First-principles data

Q: What does r²SCAN give for F at the coincidence interface of Ir(111) with Ti(0001) (most stable interstitial site, one solute atom per 1.02 nm², matched at 16:13 surface cells, rotated by 13.9°, Ti strained by 2.7% and 2.7%) (remark: not checked against measurements; an idealized interface, with no sites tried inside the Ti; the interface's composition is only metastable; a lower structure may exist; a lower, rearranged form isn't counted)?
A: The E_seg relative to a substitutional site in bulk Ir (negative if bound) is -5.63 eV.